Formula, System, Theory, Remark, Result
a-In-Zn-O (cation ratio In:Zn = 1:5), metal atom (of those within 4 Å) whose 1s level changes most at interstitial H (charge +1), r2SCAN ΔSCF, not checked against measurements; a learned potential made the glass; some sites include a lasting rearrangement of the glass, "Zn 2p XPS BE shift variability between sites where the probed atom is Zn (1 SD, n = 25) 0.30 eV"
"InGaZnO₄ (amorphous, quench rate = 270 K/ps)", metal with a share of the trapped electrons at an O vacancy holding one H (charge -1; with two electrons trapped on metals), HSE06 ΔSCF on r2SCAN geometries, not checked against measurements; a learned potential made the glass; most sites may ionize in a larger cell; most sites include a lasting rearrangement of the glass; most sites are probably less stable than at charge +1, "Zn 2p XPS BE shift variability between sites where the probed atom is Zn (1 SD, n = 11) 0.49 eV"